Computed values

When ZrPtSe4 (P2/c, No. 13) (+1% biaxial strain in the (100) plane) is calculated with PBE+D3(BJ), the lowest optical phonon frequency at Γ (imaginary shown as negative) is -45.63 cm-1.
We ran DFT (PBEsol) on Pt6GeSi2 (P-6, No. 174) (+3% biaxial strain in the (0001) plane, other dimensions held) and found that its near-Fermi-level density of states (DOS, window half-width ≈ 0.2 eV) is 0.206 states/eV per atom, its E(ε) − E(0) is 36.97 meV per atom and its mean biaxial stress (tension positive) is 12.37 GPa.
When GaVC2 (P3m1, No. 156) (+2% biaxial strain in the (0001) plane) is calculated with DFT (PBE), the strain component in the direction normal to (0001) is -1.633 %.
When HfZrW2Mo2 (Imm2, No. 44) is calculated with r2SCAN meta-GGA, the a-axis length is 5.347 angstrom, the length of lattice vector b is 5.391 angstrom, the cell length c is 7.593 angstrom, the mass per unit volume is 12.58 g/cm^3 and the average distance from each atom to its closest neighbor is 2.833 angstrom.